DFT results

Crystal; System; Method; Remark; Result
gas-phase reaction Si(OCH3)3(CH2CH2CH3) + HOSiH2OSiH2OH → Si(OCH3)2(CH2CH2CH3)(OSiH2OSiH2OH) + CH3OH; "second reactant: a molecular model of a pair of neighbouring silanols; surface modeled: silica"; PW6B95-D3(BJ)//ωB97X-D3(BJ); not checked against measurements; H(products) − H(reactants) at 298 K -45.0 kJ/mol
formation of RhH(CH3)Cl(PF3) from RhCl(PF3) and CH4 by gas-phase oxidative addition; -; ωB97M-V//ωB97X-D3(BJ); this method missed its lab check on transition metals' reaction enthalpies; "H(products) − H(reactants) at 298 K -41.8 kJ/mol; reaction Gibbs free energy (T = 100 °C, p = 1 bar) 10.1 kJ/mol; reaction Gibbs free energy (T = 200 °C, p = 1 bar) 24.1 kJ/mol; reaction Gibbs free energy (T = 300 °C, p = 1 bar) 37.8 kJ/mol; reaction Gibbs free energy (T = 400 °C, p = 1 bar) 51.4 kJ/mol"
gas-phase reaction SiH2(NHtBu)2 → Si(NHtBu)2 + H2; -; ωB97M(2)//PBE0-D3(BJ); -; molar enthalpy of reaction, Δ_rH_m, at 298 K 126.5 kJ/mol
formation of IrH(SiH3)Cl(CO)2 from IrCl(CO)2 and SiH4 by gas-phase oxidative addition; -; PW6B95-D3(BJ)//ωB97X-D3(BJ); the same calculation in ωB97M-V missed its lab check on transition metals' reaction enthalpies; H(products) − H(reactants) at 298 K -103.4 kJ/mol
the gas-phase reaction Cu(OiPr) → CuH + Me2CO; -; ωB97M-V//PBE0-D3(BJ); not checked against measurements; "molar enthalpy of reaction, Δ_rH_m, at 298 K 36.9 kJ/mol; ΔrG (298 K, 1 bar) -9 kJ/mol; ΔrG (500 K, 1 bar) -40 kJ/mol; ΔrG (700 K, 1 bar) -70 kJ/mol"
gas-phase reaction Cu(dmap)2 + H2O → Cu(OH)(dmap) + Hdmap; dmap: 1-dimethylamino-2-propoxo; ωB97M(2)//PBE0-D3(BJ); not checked against measurements; molar enthalpy of reaction, Δ_rH_m, at 298 K 98.6 kJ/mol
gas-phase reaction AlCl2(NHiPr) → AlCl2(NH2) + propene; -; ωB97M(2)//PBE0-D3(BJ); not checked against measurements; molar enthalpy of reaction, Δ_rH_m, at 298 K 67.2 kJ/mol
gas-phase reaction CoF2 → CoF + F; -; rev-vdW-DF2//PBE0-D3(BJ); -; 298 K enthalpy of reaction 532.4 kJ/mol
gas-phase reaction HfI4 + Si(NH2)3 → HfI3 + SiI(NH2)3; "second reactant: a molecular model of a K centre, which is a threefold Si with an unpaired electron; surface modeled: silicon nitride"; PBE0-D3(BJ)//ωB97X-D3(BJ); "not checked against measurements; the pair has a much lower bound form, so the molecule may stay on the site instead; strong spin-orbit coupling is left out"; H(products) − H(reactants) at 298 K 10.5 kJ/mol
gas-phase reaction BEt3 + HF → BEt2F + C2H6; -; r2SCAN-D4//PBE0-D3(BJ); -; molar enthalpy of reaction, Δ_rH_m, at 298 K -151.9 kJ/mol
the gas-phase reaction Se(tBu)2 → SeH(tBu) + Me2C=CH2; -; r2SCAN-D4//PBE0-D3(BJ); not checked against measurements; molar enthalpy of reaction, Δ_rH_m, at 298 K 66.8 kJ/mol
gas-phase reaction SiCl3(CH2CH2CH3) + B(OH)(OSiH3)2 → SiCl2(CH2CH2CH3)(OB(OSiH3)2) + HCl; "second reactant: a molecular model of boron's hydroxyl; surface modeled: silica"; PBE0-D3(BJ)//ωB97X-D3(BJ); not checked against measurements; H(products) − H(reactants) at 298 K -12.8 kJ/mol
gas-phase reaction CH3CH(OH)CH2NCH2 → CH3CHOH + CH2NCH2; -; RPBE//PBE0-D3(BJ); not checked against measurements; 298 K enthalpy of reaction 250.6 kJ/mol
the gas-phase ligand exchange MoO2F2 + AlI3 → MoO2FI + AlFI2; -; r2SCAN-D4//ωB97X-D3(BJ); not checked against measurements; H(products) − H(reactants) at 298 K -31.7 kJ/mol
the gas-phase reaction HfCp2Cl2 + C6H5OH → Hf(OC6H5)CpCl2 + CpH; "second reactant: a molecular model of a phenolic hydroxyl; surface modeled: an oxidised carbon mask, or a resist"; PBE0-D3(BJ)//ωB97X-D3(BJ); not checked against measurements; H(products) − H(reactants) at 298 K -2.3 kJ/mol
gas-phase reaction SnH3(OMe) → SnH2 + MeOH; -; PBE0-D3(BJ); not checked against measurements; "molar enthalpy of reaction, Δ_rH_m, at 298 K 91.6 kJ/mol; ΔS_rxn at 298 K and 1 bar 146 J/(mol K)"
the gas-phase ligand exchange Pt(CH3)2(CO)2 + SiH2Cl2 → Pt(CH3)Cl(CO)2 + SiH2ClCH3; -; PBE0-D3(BJ)//ωB97X-D3(BJ); not checked against measurements; H(products) − H(reactants) at 298 K -14.9 kJ/mol
gas-phase reaction NiCp(NO) → Ni(NO) + Cp; -; PBE0-D3(BJ); not checked against measurements; "298 K enthalpy of reaction 404.5 kJ/mol; ΔS_rxn (298 K, 1 bar) 217 J/(mol K)"
exchange reaction GeCl4(g) + Al(C2H5)3(g) → GeCl3CH2CH3(g) + Al(C2H5)2Cl(g); -; PW6B95-D3(BJ)//ωB97X-D3(BJ); not checked against measurements; H(products) − H(reactants) at 298 K -137.1 kJ/mol
gas-phase abstraction from WCl5 by SiH3 to form WCl4 and SiH3Cl; -; r2SCAN-D4//ωB97X-D3(BJ); "the same calculation in ωB97M-V missed its lab check on transition metals' reaction enthalpies; strong spin-orbit coupling is left out"; H(products) − H(reactants) at 298 K -172.6 kJ/mol
exchange reaction Si(CH3)4(g) + Zn(C2H5)2(g) → Si(CH2CH3)(CH3)3(g) + Zn(C2H5)(CH3)(g); -; PW6B95-D3(BJ)//ωB97X-D3(BJ); not checked against measurements; H(products) − H(reactants) at 298 K -8.6 kJ/mol
the gas-phase reaction cyclo[CH2CH2CH2CHCH] → cyclo[CH2CHCH2CHCH] + H; -; CCSD(T)//PBE0-D3(BJ); not checked against measurements; 298 K enthalpy of reaction 404.1 kJ/mol
gas-phase ligand exchange via proton transfer WCl6 + CH3CH(CH3)OH → W(CH3CH(CH3)O)Cl5 + HCl; -; r2SCAN-D4//ωB97X-D3(BJ); the same calculation in ωB97M-V missed its lab check on transition metals' reaction enthalpies; H(products) − H(reactants) at 298 K -64.3 kJ/mol
gas-phase abstraction Ru(CH3)Cp(CO)2 + H → Ru(CH2)Cp(CO)2 + H2; -; PW6B95-D3(BJ)//ωB97X-D3(BJ); the same calculation in ωB97M-V missed its lab check on transition metals' reaction enthalpies; H(products) − H(reactants) at 298 K -17.8 kJ/mol
gas-phase reaction Ti(iPr)4 → TiH(iPr)3 + propene; -; PBE0-D3(BJ); not checked against measurements; "molar enthalpy of reaction, Δ_rH_m, at 298 K 128.5 kJ/mol; ΔS_rxn at 298 K and 1 bar 188 J/(mol K)"
gas-phase reaction Co(CH2CHCH2)(CO)3 → Co(CH2CHCH2)(CO)2 + CO; -; ωB97M(2)//PBE0-D3(BJ); the same calculation in ωB97M-V missed its lab check; 298 K enthalpy of reaction 156.4 kJ/mol
gas-phase reaction Cu(Me-amd)2 + H2O → Cu(OH)(Me-amd) + HMe-amd; Me-amd: N,N'-dimethylacetamidinato; r2SCAN-D4//PBE0-D3(BJ); not checked against measurements; molar enthalpy of reaction, Δ_rH_m, at 298 K 48.3 kJ/mol
gas-phase reaction W(OtBu)5 → W(OH)(OtBu)4 + Me2C=CH2; -; ωB97M-V//PBE0-D3(BJ); not checked against measurements; "molar enthalpy of reaction, Δ_rH_m, at 298 K 52.6 kJ/mol; ΔrG (298 K, 1 bar) -6 kJ/mol; ΔrG (500 K, 1 bar) -47 kJ/mol; ΔrG (700 K, 1 bar) -87 kJ/mol"
gas-phase reaction MoOCl4 + Si(OOH)(OSiH3)3 → MoO(OOSi(OSiH3)3)Cl3 + HCl; "second reactant: a molecular model of a hydroperoxide; surface modeled: silica"; PW6B95-D3(BJ)//ωB97X-D3(BJ); "not checked against measurements; the new group bends back onto the metal, which a surface may not allow"; H(products) − H(reactants) at 298 K -38.5 kJ/mol
gas-phase reaction Ta(CH3O)5 → TaH(CH3O)4 + HCHO; -; ωB97M-V//PBE0-D3(BJ); not checked against measurements; 298 K enthalpy of reaction 213.0 kJ/mol
gas-phase reaction Ta(nPr)F4 → TaHF4 + propene; -; r2SCAN-D4//PBE0-D3(BJ); not checked against measurements; molar enthalpy of reaction, Δ_rH_m, at 298 K 136.0 kJ/mol
gas-phase reaction Cu(acac)2 → Cu(CH3C(O)CHCO)(acac) + CH3; acac: acetylacetonate; PBE0-D3(BJ); not checked against measurements; "298 K enthalpy of reaction 323.3 kJ/mol; ΔS_rxn (298 K, 1 bar) 184 J/(mol K)"